DFT results

At the r2SCAN+SOC level, Ce substituting for Mg in beta-MgPd3 [Pm-3m] (11.1% Ce) shows a density of states within about 0.4 eV of the Fermi level of 0.760 states/eV per atom.
According to GGA-PBEsol, intermetallic FeRu [P4/mmm] has a density of states within about 0.4 eV of the Fermi level of 1.374 states/eV per atom, a shear modulus (Hill average) of 183.8 GPa, a Young's modulus (Hill average) of 464.5 GPa, a Poisson's ratio (Hill average) of 0.263, a longitudinal speed of sound in a polycrystal of 7.171 km/s and a transverse speed of sound in a polycrystal of 4.064 km/s.
According to GGA-PBE, a neutral Mo-on-W antisite defect (Mo_W) (site 1 of 2) in tungsten molybdenum silicide (W3MoSi8) [Cmmm] (36 atoms/cell) has a density of states within about 0.4 eV of the Fermi level of 0.134 states/eV per atom.
According to r2SCAN meta-GGA, a sheet of Ni2Ga2S4Br3Cl has a density of states within about 0.4 eV of the Fermi level of 0.327 states/eV per atom, a largest spin moment on one atom of 0.181 μB and an energy of mixing from NiGaS2Br2 and NiGaS2Cl2 as such sheets of 4.666 meV/atom.
At the r2SCAN meta-GGA level, Pd substituting for Ag in AgAl3 [Cmmm] (1 in 8) shows a density of states within about 0.4 eV of the Fermi level of 0.350 states/eV per atom.
At the GGA-PBE level, tantalum niobium oxide (TaNbO4) [Pmmm] shows a density of states within about 0.4 eV of the Fermi level of 0.417 states/eV per atom.
At the r2SCAN meta-GGA level, a substitutional Cr impurity at the Mo site (Cr_Mo) in intermetallic W3Mo [Cmmm] (x_Cr = 25%) shows a density of states within about 0.4 eV of the Fermi level of 0.463 states/eV per atom.
At the GGA-PBEsol level, a substitutional In impurity at the Pd site (In_Pd) (site 1 of 2) in Pd3Ni4Ge4Si [Fmm2] (1/6 substitution) shows a density of states within about 0.4 eV of the Fermi level of 0.469 states/eV per atom.
At the r2SCAN meta-GGA level, Sb substituting for Ge (6-fold site) in PtNi3Ge2Si2 [Amm2] (25% Sb) shows a density of states within about 0.4 eV of the Fermi level of 0.350 states/eV per atom.
According to GGA-PBEsol, a substitutional Sn impurity at the Sb site (Sn_Sb) in scandium iron antimonide (Sc6FeSb2) [P-62m] (1/6 substitution) has a density of states within about 0.4 eV of the Fermi level of 0.985 states/eV per atom.
According to LAK, V2AsP [Amm2] has a density of states within about 0.4 eV of the Fermi level of 0.624 states/eV per atom.
According to SCAN, W substituting for Ta (site 1 of 3) in Ta3MoS6 [R3] (16.7% W) has a density of states within about 0.4 eV of the Fermi level of 0.500 states/eV per atom.
At the rev-vdW-DF2 level, Nb2AsP [Imm2] (-0.75% biaxial strain in the (001) plane, {001} in the parent tetragonal cell) shows a density of states within about 0.4 eV of the Fermi level of 0.285 states/eV per atom.
At the optB88-vdW level, delta-tungsten mononitride shows a density of states within about 0.4 eV of the Fermi level of 0.532 states/eV per atom.
According to GGA-PBE, a neutral Se-on-S antisite defect (Se_S) in NbWSSe3 [P3m1] (24 atoms/cell) has a density of states within about 0.4 eV of the Fermi level of 0.369 states/eV per atom.
According to MS2, hexagonal Pd2Ge has a density of states within about 0.4 eV of the Fermi level of 0.215 states/eV per atom.
According to GGA-PBE, hafnium carbide [I4/mmm] ((001) biaxial strain, ε∥ = -0.8%) has a density of states within about 0.4 eV of the Fermi level of 0.140 states/eV per atom.
At the GGA-PBE level, Te substituting for As (4-fold site) in Zn4ZrP2As2 [P4/mmm] (25% Te) shows a density of states within about 0.4 eV of the Fermi level of 0.192 states/eV per atom.
At the rev-vdW-DF2 level, platinum palladium silicide (PtPdSi) [F-43m] shows a density of states within about 0.4 eV of the Fermi level of 0.391 states/eV per atom.
At the rev-vdW-DF2 level, a neutral Re vacancy (V_Re) in niobium rhenium silicide (NbReSi) [P31m] (27 atoms/cell) shows a density of states within about 0.4 eV of the Fermi level of 0.476 states/eV per atom.
According to optB88-vdW, SnPb2SiGe4 [I-4] has a density of states within about 0.4 eV of the Fermi level of 0.097 states/eV per atom.
At the GGA-PBE level, Nb4AsP3 [C2] shows a density of states within about 0.4 eV of the Fermi level of 0.277 states/eV per atom and an energy of mixing from NbP and NbAs in the I41md structure of 11.23 meV/atom.
At the GGA-PBE level, a substitutional Co impurity (Co_Ru) in ruthenium [Fm-3m] (1/27 substitution) shows a density of states within about 0.4 eV of the Fermi level of 1.102 states/eV per atom and a spin polarisation near the Fermi level of -2.17 %.
According to GGA-PBEsol, Ag6InSn [P4/mmm] (under +3% of biaxial strain in the (001) plane) (remark: doubtful) has a density of states within about 0.4 eV of the Fermi level of 0.260 states/eV per atom.
According to r2SCAN+rVV10, a neutral Ir vacancy (V_Ir) in strontium iridium phosphide (SrIrP) [P2_13] (24 atoms/cell) has a density of states within about 0.4 eV of the Fermi level of 0.288 states/eV per atom.
According to GGA-PBEsol, a substitutional Co impurity at the Fe site (Co_Fe) in intermetallic TiFe [Pm-3m] (x_Co = 25%) has a density of states within about 0.4 eV of the Fermi level of 0.605 states/eV per atom, a spin polarisation near the Fermi level of 20.84 %, a net spin moment of the cell of 0.746 μB and a largest spin moment on one atom of 0.610 μB.
According to GGA-PBE, a neutral W vacancy (V_W) (site 1 of 2) in tungsten ruthenium nitride (WRuN2) [P3m1] (32 atoms/cell) has a density of states within about 0.4 eV of the Fermi level of 0.565 states/eV per atom.
According to GGA-PBEsol, B2 AgZn has a density of states within about 0.4 eV of the Fermi level of 0.232 states/eV per atom.
According to GGA-PBEsol, a substitutional Zn impurity at the Pd site (Zn_Pd) in intermetallic PdCu3 [R-3m] (11.1% Zn doping, -1% biaxial strain in the (111) plane) has a density of states within about 0.4 eV of the Fermi level of 0.327 states/eV per atom.
According to DFT-LDA, intermetallic Hf2ZrAl [Pmm2] has a density of states within about 0.4 eV of the Fermi level of 0.909 states/eV per atom.
At the AM05 level, a neutral In vacancy (V_In) in AuCu3-type ScIn3 (32 atoms/cell) shows a density of states within about 0.4 eV of the Fermi level of 0.431 states/eV per atom.
At the r2SCAN meta-GGA level, a neutral Ti-on-Br antisite in TiBr3 [R-3] (32-atom cell) (remark: doubtful: the average over energy may be far from the value at the Fermi level itself, and can even change the other way) shows a density of states within about 0.4 eV of the Fermi level of 0.312 states/eV per atom.